Calculations on a neutral Ba-on-La antisite defect in BaLa2RuO6 [No. 148] (calculated in a cell of 40 atoms) with HISS yield a computed gap between filled and empty levels of 2.299 eV, a net spin moment of the cell of 9 μB and a largest spin moment on one atom of 2.016 μB.
Calculations on a substitutional P impurity at the S site (site 4 of 7) in NbW3S7Te [No. 156] (on 1 of 21 sublattice sites) with rVV10 yield a substitution energy of 1.6 eV.
With r2SCAN+SOC, we obtain for the Sc5MoN6(010) surface [No. 12] (t_film = 4.7 Å) (remark: doubtful: it includes the strain energy of another functional's geometry) a surface energy of 2.9 J/m2.
With r2SCAN, we obtain for Cu4In2SnBi [No. 25] a density of states within about 0.4 eV of the Fermi level of 0.304 states/eV per atom, a shear modulus (Hill average) of 35.37 GPa, a Young's modulus (Hill average) of 93.14 GPa, an energy of mixing from Cu4Sn3Bi and Cu4In3Bi in the Pmm2 structure of -18.50 meV/atom, a Poisson's ratio (Hill average) of 0.317 and a longitudinal speed of sound in a polycrystal of 3.865 km/s.
With mBEEF, we obtain for the MgPt2Ga(10-10) surface [No. 194] (t_film = 11.0 Å) a work function of 4.7 eV.
Calculations on Cd substituting for Nb in Nb3Te [Pm-3n] (1 in 24) with r2SCAN yield a density of states within about 0.4 eV of the Fermi level of 0.571 states/eV per atom.
Calculations on ordered Li4OBr0.5Cl1.5 [No. 38] with LDA yield an energy of mixing from Li4OBr2 and Li4OCl2 in the I4/mmm structure of 4.197 meV/atom.
Calculations on a substitutional Zr impurity at the Sc site (site 3 of 3) in Sc3In2GaN6 [No. 6] (on 1 of 12 sublattice sites) with HSE06 (remark: doubtful: it includes the strain energy of another functional's geometry) yield a substitution energy of 0.9 eV.